Calculations on the (100) facet of ordered Hg0.2Mg0.8Te (space group I-4, #82) (10.2 Å thin film) with r2SCAN meta-GGA yield a surface energy of 0.5 J/m².
With PET-OMat-S (machine-learned potential), we obtain for the (100) surface of GaAl3 (space group P21/m) (19.9 Å film) a surface energy of 0.6 J/m².
With DFT-LDA, we obtain for the (110) surface of Ni3Sn2Bi2 (space group C2/m) (7.7 Å film) (remark: doubtful: it includes the strain energy of another functional's geometry) a surface energy of 1.2 J/m².
With DFT-LDA, we obtain for the (11-20) facet of ilmenite magnesium metastannate (10.7 Å thin film) (remark: doubtful: it includes the strain energy of another functional's geometry) a surface energy of 1.8 J/m².
With r2SCAN meta-GGA, we obtain for the (010) facet of PdNiSi (space group Amm2, #38) (16.9 Å thin film) (remark: doubtful: it includes the strain energy of another functional's geometry) a surface energy of 1.6 J/m².
With r2SCAN meta-GGA, we obtain for the (11-20) facet of In2AlSb3 (space group P3m1, #156) (6.8 Å thin film) a surface energy of 0.5 J/m².
Calculations on the (100) facet of RuNiGe2 (space group Pmn2_1, #31) (7.9 Å thin film) with DFT (PBE) yield a surface energy of 1.5 J/m².
With MACE-MPA-0 (machine-learned potential), we obtain for the (001) facet of baddeleyite-type titanium dioxide (space group P2_1/c, #14) (9.9 Å thin film) a surface energy of 0.4 J/m². In the lab, TiO2 (rutile, P42/mnm) shows a mean surface energy of 2.2 J/m² (anhydrous surface).
With LAK, we obtain for the (110) facet of PbSnTe2 (space group P4/mmm, #123) (9.5 Å thin film) (remark: doubtful: it includes the strain energy of another functional's geometry) a surface energy of 0.2 J/m².
Calculations on the (100) facet of LaSi2NbO8 (space group I-4m2, #119) (3.5 Å thin film) with DFT (PBE) yield a surface energy of 0.7 J/m².
With DFT-LDA, we obtain for the (11-20) facet of Ni2AuInBi (space group P3m1, #156) (4.4 Å thin film) (remark: doubtful: it includes the strain energy of another functional's geometry) a surface energy of 1.3 J/m².
With EAM (force field), we obtain for the (010) facet of TaWMo3 (space group Cm, #8) (8.9 Å thin film) a surface energy of 2.2 J/m².
With r2SCAN+D4, we obtain for the (001) facet of low cristobalite (silica) (8.9 Å thin film) (remark: doubtful: it includes the strain energy of another functional's geometry) a surface energy of 2.2 J/m². Experimentally, SiO2 (amorphous) has a mean surface energy of 0.27 J/m² (surface enthalpy).
With AM05, we obtain for the (100) facet of ordered NiGe0.5Si0.5 (space group Pmn2_1, #31) (8.5 Å thin film) (remark: doubtful: it includes the strain energy of another functional's geometry) a surface energy of 2.0 J/m².
With PET-OMat-S (machine-learned potential), we obtain for the (001) facet of potassium (K) (space group Im-3m, #229) (7.8 Å thin film) a surface energy of 0.1 J/m². Measurements on K (Im-3m) find a mean surface energy of 0.12 J/m².
Calculations on the (11-20) facet of Al2NP (space group P3m1, #156) (8.7 Å thin film) with DFT (PBE) yield a surface energy of 0.3 J/m².
Calculations on the (110) facet of SnTiO4 (space group I4_1md, #109) (9.5 Å thin film) with PET-OMAD-S (machine-learned potential) yield a surface energy of 1.0 J/m².
Calculations on the (010) surface of In3P2As (space group Imm2) (12.8 Å film) with RPBE yield a surface energy of 0.5 J/m².
With DFT (PBEsol), we obtain for the (10-10) surface of CSi2 (space group P-3m1) (11.1 Å film) a surface energy of 1.3 J/m².
With vdW-DF2, we obtain for the (010) facet of WMoO5 (space group Amm2, #38) (5.6 Å thin film) (remark: doubtful: it includes the strain energy of another functional's geometry) a surface energy of 0.8 J/m².
With DFT (PBE), we obtain for the (100) facet of CoNiAl2 (space group Pmma, #51) (8.1 Å thin film) (remark: doubtful: it includes the strain energy of another functional's geometry) a surface energy of 1.7 J/m².
With r2SCAN meta-GGA, we obtain for the (11-20) surface of Ga3P2As (space group P3m1) (3.9 Å film) (remark: doubtful: it includes the strain energy of another functional's geometry) a surface energy of 0.6 J/m².
Calculations on the (111) facet of AuCu3-type YSn3 (space group Pm-3m, #221) (13.4 Å thin film) with PET-MAD-S 1.6 (machine-learned potential) yield a surface energy of 0.5 J/m².
Calculations on the (100) facet of YMnAs2 (space group P4/nmm, #129) (5.8 Å thin film) with r2SCAN meta-GGA (remark: doubtful: it includes the strain energy of another functional's geometry) yield a surface energy of 1.3 J/m².